compound  space group  system  functional  remark  near-Fermi-level density of states (DOS, window half-width ≈ 0.2 eV) [states/eV per atom]
monoclinic Mg3Ag2Ga9 (010) surface  C2/m, no. 12  film 9.6 angstroms in thickness  HSE12  doubtful  0.307
tetragonal CaRh2Al2  P4/mbm, no. 127  -  BEEF-vdW  -  0.323